Computed values

r²SCAN+rVV10 run on methylated amorphous SiO2 (a model of SiOCH), with 2.8 Si-CH3 and 1.4 OH per nm², reaction BuCCH → C6H9* + H* (by C-H scission, opening one of the surface's Si-O bonds; BuCCH = 1-hexyne), 1.45 nm² cell (remark: this method missed its lab check on barriers; one patch of a glass that a learned potential made; the slab may have a lower form) finished: activation barrier (from the adsorbed state) = 2.48 eV, transition-state energy (relative to the separated reactants) = 1.70 eV